{"compound": "AgAlSe2", "space_group": "P3m1", "method": "GGA-PBEsol", "formation enthalpy [eV/atom]": -0.5}
{"compound": "HfNiAg", "space_group": "I4mm", "method": "BEEF-vdW", "formation enthalpy [eV/atom]": -0.2}
{"compound": "CGe3Si8", "space_group": "P3m1", "method": "PET-OMAD-S (machine-learned potential)", "formation enthalpy [eV/atom]": 0.2}
{"compound": "VRuCo2", "space_group": "P4/mmm", "method": "SOGGA", "formation enthalpy [eV/atom]": -0.2}
{"compound": "InAl2SbAs2", "space_group": "Immm", "method": "RPA@r2SCAN", "remark": "doubtful: it includes the strain energy of another functional's geometry", "formation enthalpy [eV/atom]": -0.1}
{"compound": "W2MnSe4Te2", "space_group": "P3m1", "method": "optB88-vdW", "remark": "not the ground state", "formation enthalpy [eV/atom]": -0.4}
{"compound": "Y2CuAl", "space_group": "Fm-3m", "method": "MS-PBEl", "formation enthalpy [eV/atom]": -0.3}
{"compound": "TaNb2C3", "space_group": "P-62c", "method": "r²SCAN", "formation enthalpy [eV/atom]": -0.2}
{"compound": "Nb4B2SnS", "space_group": "P-6m2", "method": "GGA-PBEsol", "formation enthalpy [eV/atom]": -0.8}
{"compound": "Pd7PtIn4", "space_group": "P-1", "method": "vdW-DF-cx", "remark": "doubtful: it includes the strain energy of another functional's geometry", "formation enthalpy [eV/atom]": -0.5}
{"compound": "Sc4S4TeSe", "space_group": "Imm2", "method": "LDA", "remark": "doubtful: it includes the strain energy of another functional's geometry", "formation enthalpy [eV/atom]": -1.5}
{"compound": "NbTe", "space_group": "P63/mmc", "method": "HSE", "formation enthalpy [eV/atom]": -0.2}